[vdW-DF-cx] (100) Pd₇Cu₅ surface (space group C2/m), d_slab = 3.6 Å: work function = 4.70 eV
[DFT-PBEsol] (010) YbF₃ surface (space group Pnma), d_slab = 6.8 Å (remark: 4f levels left out): ionization energy = 9.18 eV
[BLYP] Y₃AlSe₂ (space group Immm) (remark: doubtful: it includes the strain energy of another functional's geometry): energy of formation = -1.36 eV/atom
[HISS] (110) MoIr₂Al surface (space group P4/mmm), d_slab = 6.0 Å: density of states within about 0.2 eV of the Fermi level = 0.622 states/eV per atom
[PET-OMAD-S (machine-learned potential)] HfSnS3Se (space group Imm2), (110) surface, 15.6 Å film: surface energy = 0.44 J/m2
[HISS] Cs₂SrZn₂S₄ (space group C2/m): computed smallest direct gap = 4.043 eV
[DFT-HSE06] Rb₃NbSe₃Te (space group Cmc2₁): volume = 39.0 Å³/atom
[r2SCAN+D3(BJ)] Hf₄Se₇Te (space group P3m1), Sb substituting for Se (site 6 of 7), 1 out of 21: density of states within about 0.4 eV of the Fermi level = 0.198 states/eV per atom
[HSEsol] (112̄0) TaTi₂C₃ surface (space group P3̄m1), d_slab = 9.2 Å: density of states within about 0.2 eV of the Fermi level = 0.253 states/eV per atom
[DFT-HSE06] Co₄Pt₆Ni₂Cu₃Au (space group P1) (remark: doubtful: it includes the strain energy of another functional's geometry): energy of formation = -0.23 eV/atom
[DFT-HSE06] (112̄0) GaAl₄AsSb₄ surface (space group R3m), d_slab = 6.4 Å: ionization energy = 5.34 eV
[v2-sregTM] BaTi4S8 (space group R-3m), Se substituting for S (site 1 of 2), 3.12% Se: density of states within about 0.4 eV of the Fermi level = 0.527 states/eV per atom
[optB88-vdW] WCuAl (space group P3112), (0001) surface, 10.6 Å film (remark: doubtful: it includes the strain energy of another functional's geometry): surface energy = 1.65 J/m2
[AM05] NaInP (space group C2/m), Ge substituting for P, 1 out of 12 (remark: doubtful: it includes the strain energy of another functional's geometry): substitution energy = 1.05 eV
[BEEF-vdW] IrNiCuAl (space group F4̄3m) (remark: doubtful: it includes the strain energy of another functional's geometry): energy of formation = -0.39 eV/atom
[r2SCAN+D3(BJ)] Ge₉C (space group Imm2) (remark: doubtful: it includes the strain energy of another functional's geometry): energy of formation = 0.21 eV/atom
[DFT (LDA)] PbHg4Se5 (space group Imm2), (100) surface, 6.6 Å film: electron affinity = 4.16 eV
[DFT-r2SCAN] Mn2Ir2Ni5 (space group C2/m): mean distance from Ir to its 12 nearest neighbours = 2.599 Å
[Stillinger-Weber (force field)] Cd₄SSe₂Te (space group I4̄2m): volume = 28.4 Å³/atom
[DFT-HSE06] alpha-SrSiO₃, Sc substituting for Sr (site 1 of 2), 1 out of 6 (remark: doubtful: it includes the strain energy of another functional's geometry): substitution energy = 2.00 eV
[DFT-HSE06] (101) NbRh surface (space group P4/mmm), d_slab = 4.6 Å (remark: doubtful: the cells may differ in a second way, such as a distortion that only some of them made, so their differences needn't come from the stated change): work function = 4.58 eV
[DFT-r2SCAN] Ti₃Si₂ (space group P4/mbm), neutral interstitial O, supercell size: 30 atoms: density of states within about 0.4 eV of the Fermi level = 0.575 states/eV per atom
[DFT-HSE06] (001) Na₃Ca₂TaO₆ surface (space group Fddd), d_slab = 4.9 Å: computed band gap = 3.25 eV
[DFT-r2SCAN] CaRuCoSi2 (space group I-4m2), (100) surface, 12.0 Å film: work function = 4.21 eV